First-principles data

ScGa3C3 (space group P63/mmc, no. 194) | DFT (PBEsol) | atomic volume 11.9 A^3/atom